{"formula": "α-cristobalite SiO2(101) with 4.9 single silanols per nm²", "case": "band of the rock of NH2 bonded to Hf (mixed with the Hf-N stretch of NH2 bonded to Hf; 2 modes per cell) at the reacting site after the step O-HfBr3* + NH3 → O-HfBr2(NH2)* + HBr (earlier: HfBr4 binds at O-H and loses Br as HBr), 1.6 nm² cell", "xc": "HSE06-D3(BJ)", "remark": "not checked against measurements; the product may have lower forms; less sure, as it couples to atoms that were held", "infrared intensity per cell for polarization perpendicular to the surface [km/mol]": 3.5}